formula & symmetry & system & method & remark & result \\
\hline
m-HfO$_{2}$ & - & substitutional selenium impurity at the oxygen site (Se$_{\mathrm{O}}$), charge +3, spin 1/2, on the O site with 3 Hf at a mean 2.08 Å, about C1 symmetry, nucleus: O with 4 Hf at 2.12 to 2.39 Å, 3.14 Å from the atom with the most spin & HSE06 & this charge is never the stable one & a$_{iso}$(¹⁷O) -6.60 MHz; ¹⁷O dipolar hyperfine coupling T (A∥ = a$_{iso}$ + 2T) -4.35 MHz; ¹⁷O quadrupole coupling constant -0.71 MHz; η$_{EFG}$ 0.77; spin-up minus spin-down electron count in the atom's Voronoi cell 0.033 electrons; s-projected spin magnetization within the atom's PAW sphere 0.001 electrons \\
HfSiO4 & I41/amd & Cu on Hf's site, charge -2, spin 1/2, about C2v symmetry, nucleus: O with 1 Si at 1.63 Å and 2 Hf at 2.11 to 2.30 Å, 4.49 Å from the atom with the most spin, mean of 2 alike & PBEsol on HSE06 geometries & - & a$_{iso}$(¹⁷O) -3.17 MHz; ¹⁷O dipolar hyperfine coupling T (A∥ = a$_{iso}$ + 2T) -1.71 MHz; ¹⁷O quadrupole coupling constant -2.75 MHz; spin-up minus spin-down electron count in the atom's Voronoi cell 0.010 electrons \\
m-ZrO$_{2}$ & - & silicon–vacancy complex (Si$_{\mathrm{Zr}}$–Vac$_{\mathrm{O}}$), charge -1, spin 1/2, on the O site with 3 Zr at a mean 2.09 Å, about C1 symmetry, nucleus: O with 3 Zr at 2.06 to 2.12 Å, 2.89 Å from the atom with the most spin & DD-PBE0 on HSE06 geometries & - & a$_{iso}$(¹⁷O) -31.3 MHz; ¹⁷O dipolar hyperfine coupling T (A∥ = a$_{iso}$ + 2T) -3.21 MHz; ¹⁷O quadrupole coupling constant 0.99 MHz; spin-up minus spin-down electron count in the atom's Voronoi cell 0.039 electrons \\
rutile TiO$_{2}$ & - & substitutional technetium impurity at the titanium site (Tc$_{\mathrm{Ti}}$), charge -2, spin 3/2, about Cs symmetry, nucleus: O with 2 Ti at 1.93 to 1.95 Å and 1 Tc at 2.00 Å, 2.0 Å from the atom with the most spin & r²SCAN on HSE06 geometries & this charge is never the stable one; in a test radical the isotropic part was over 25% off the all-electron value & a$_{iso}$(¹⁷O) -1.86 MHz; ¹⁷O dipolar hyperfine coupling T (A∥ = a$_{iso}$ + 2T) 1.27 MHz \\
beta-Ga2O3 & C2/m & Sr on Ga's site, charge +1, spin 1, on the Ga site with 6 O at a mean 2.00 Å, about Cs symmetry, nucleus: O with 2 Ga at 1.89 to 2.07 Å and 1 Sr at 2.39 Å, with the most spin, mean of 2 alike & PBEsol on HSE06 geometries & a lower, rearranged state exists & a$_{iso}$(¹⁷O) -28.0 MHz; ¹⁷O dipolar hyperfine coupling T (A∥ = a$_{iso}$ + 2T) -35.9 MHz; ¹⁷O quadrupole coupling constant -6.45 MHz; spin-up minus spin-down electron count in the atom's Voronoi cell 0.483 electrons \\
cubic Y2O3 & Ia-3 & Hf on Y's site next to Hf on Y's site, charge -1, spin 1/2, on the Y site with 6 O at a mean 2.28 Å and the Y site with 6 O at a mean 2.28 Å, about C1 symmetry, nucleus: O with 4 Y at 2.23 to 2.34 Å, 2.27 Å from the atom with the most spin & DD-PBE0 on HSE06 geometries & - & a$_{iso}$(¹⁷O) -15.3 MHz; ¹⁷O dipolar hyperfine coupling T (A∥ = a$_{iso}$ + 2T) -2.93 MHz; ¹⁷O quadrupole coupling constant -0.70 MHz; spin-up minus spin-down electron count in the atom's Voronoi cell 0.056 electrons \\
α-Al$_{2}$O$_{3}$ & - & gallium–vacancy complex (Ga$_{\mathrm{Al}}$–Vac$_{\mathrm{Al}}$), charge -1, spin 1, about C1 symmetry, nucleus: O with 3 Al at 1.87 to 1.99 Å, 7.0 Å from the atom with the most spin & r²SCAN on HSE06 geometries & in a test radical the isotropic part was over 25% off the all-electron value & a$_{iso}$(¹⁷O) -46.0 MHz; ¹⁷O dipolar hyperfine coupling T (A∥ = a$_{iso}$ + 2T) -55.1 MHz \\
bixbyite In$_{2}$O$_{3}$ & No. 206 & aluminum–aluminum complex (Al$_{\mathrm{In}}$–Al$_{\mathrm{In}}$), charge +1, spin 1/2, on the In site with 6 O at a mean 2.18 Å and the In site with 6 O at a mean 2.19 Å, about C1 symmetry, nucleus: O with 1 Al at 1.88 Å and 2 In at 2.32 to 2.34 Å, with the most spin & PBEsol on HSE06 geometries & - & a$_{iso}$(¹⁷O) -23.7 MHz; ¹⁷O dipolar hyperfine coupling T (A∥ = a$_{iso}$ + 2T) -83.4 MHz; ¹⁷O quadrupole coupling constant -8.67 MHz; spin-up minus spin-down electron count in the atom's Voronoi cell 0.551 electrons \\
ZrSiO$_{4}$ & No. 141 & phosphorus–phosphorus complex (P$_{\mathrm{Si}}$–P$_{\mathrm{Si}}$), charge +1, spin 1/2, about Cs symmetry, nucleus: O with 1 P at 1.52 Å and 2 Zr at 2.27 to 2.34 Å, 2.27 Å from the atom with the most spin & r²SCAN on HSE06 geometries & this charge is never the stable one; in a test radical the isotropic part was over 25% off the all-electron value & a$_{iso}$(¹⁷O) 3.04 MHz; ¹⁷O dipolar hyperfine coupling T (A∥ = a$_{iso}$ + 2T) -0.38 MHz \\
hexagonal La2O3 & P-3m1 & Cr on La's site, charge -1, spin 2, about C1 symmetry, nucleus: O with 3 La at 2.27 to 2.34 Å, 3.29 Å from the atom with the most spin & PBEsol on HSE06 geometries & - & a$_{iso}$(¹⁷O) -1.67 MHz; ¹⁷O dipolar hyperfine coupling T (A∥ = a$_{iso}$ + 2T) -0.46 MHz; ¹⁷O quadrupole coupling constant 1.08 MHz; spin-up minus spin-down electron count in the atom's Voronoi cell 0.017 electrons \\
ordered Hf$_{0.5}$Zr$_{0.5}$O$_{2}$ & No. 7 & nitrogen–nitrogen complex (N$_{\mathrm{O}}$–N$_{\mathrm{O}}$), polar orthorhombic phase, Hf and Zr in alternate (001) planes, charge -1, spin 1/2, on the O site with 2 Hf and 1 Zr at a mean 2.11 Å and the O site with 2 Hf and 2 Zr at a mean 2.19 Å, about C1 symmetry, nucleus: O with 2 Zr at 2.14 to 2.26 Å and 2 Hf at 2.15 to 2.25 Å, 2.79 Å from the atom with the most spin & HSE06 & this charge is never the stable one & a$_{iso}$(¹⁷O) -11.2 MHz; ¹⁷O dipolar hyperfine coupling T (A∥ = a$_{iso}$ + 2T) -4.20 MHz; ¹⁷O quadrupole coupling constant -1.52 MHz; η$_{EFG}$ 0.27; spin-up minus spin-down electron count in the atom's Voronoi cell 0.025 electrons; s-projected spin magnetization within the atom's PAW sphere 0.001 electrons \\
rutile GeO$_{2}$ & - & arsenic–vacancy complex (As$_{\mathrm{Ge}}$–Vac$_{\mathrm{O}}$), charge 0, spin 1/2, about Cs symmetry, nucleus: O with 2 Ge at 1.84 to 1.85 Å and 1 As at 2.00 Å, 3.49 Å from the atom with the most spin, mean of 2 alike & r²SCAN on HSE06 geometries & this charge is never the stable one; in a test radical the isotropic part was over 25% off the all-electron value & a$_{iso}$(¹⁷O) -19.3 MHz; ¹⁷O dipolar hyperfine coupling T (A∥ = a$_{iso}$ + 2T) -3.08 MHz \\
InGaZnO4 & P2/m & N on O's site next to N on O's site, Ga and Zn ordered in rows, charge +1, spin 1/2, on the O site with 2 Ga and 2 Zn at a mean 1.99 Å and the O site with 2 Ga and 2 Zn at a mean 1.99 Å, about C2h symmetry, nucleus: O with 2 Ga at 1.87 to 1.93 Å and 2 Zn at 1.98 to 2.25 Å, 2.83 Å from the atom with the most spin, mean of 4 alike & r²SCAN on HSE06 geometries & in a test radical the isotropic part was over 25% off the all-electron value & a$_{iso}$(¹⁷O) 1.60 MHz; ¹⁷O dipolar hyperfine coupling T (A∥ = a$_{iso}$ + 2T) -1.89 MHz \\
wurtzite ZnO & P63mc & Mo on Zn's site, charge +3, spin 1/2, about Cs symmetry, nucleus: O with 1 Mo at 1.79 Å and 2 Zn at 2.13 to 2.14 Å, 1.79 Å from the atom with the most spin & HSE06 & - & a$_{iso}$(¹⁷O) 3.65 MHz; ¹⁷O dipolar hyperfine coupling T (A∥ = a$_{iso}$ + 2T) 2.00 MHz; ¹⁷O quadrupole coupling constant -0.72 MHz; η$_{EFG}$ 0.66; spin-up minus spin-down electron count in the atom's Voronoi cell -0.012 electrons; s-projected spin magnetization within the atom's PAW sphere -0.001 electrons \\
quartz (SiO$_{2}$) & No. 154 & substitutional iridium impurity at the silicon site (Ir$_{\mathrm{Si}}$), charge -1, spin 1, about C2 symmetry, nucleus: O with 1 Si at 1.60 Å and 1 Ir at 1.94 Å, 1.94 Å from the atom with the most spin, mean of 2 alike & DD-PBE0 on HSE06 geometries & - & a$_{iso}$(¹⁷O) -4.22 MHz; ¹⁷O dipolar hyperfine coupling T (A∥ = a$_{iso}$ + 2T) -7.39 MHz; spin-up minus spin-down electron count in the atom's Voronoi cell 0.134 electrons \\
MgO & Fm-3m & B on Mg's site next to Ti on Mg's site, charge 0, spin 3/2, about C1 symmetry, nucleus: O with 4 Mg at 1.97 to 2.08 Å and 1 Ti at 2.08 Å, 2.08 Å from the atom with the most spin & PBEsol on HSE06 geometries & a state with opposed spins is lower; the ground state is unsure & a$_{iso}$(¹⁷O) -14.0 MHz; ¹⁷O dipolar hyperfine coupling T (A∥ = a$_{iso}$ + 2T) -2.89 MHz; ¹⁷O quadrupole coupling constant 2.09 MHz; spin-up minus spin-down electron count in the atom's Voronoi cell 0.073 electrons \\